Calculations on InNiRhMg (F-43m, no. 216) with r2SCAN-L yield a density of states within about 0.2 eV of the Fermi energy of 0.567 states/eV per atom and an average band velocity magnitude at E_F of 4.402 10⁵ m/s.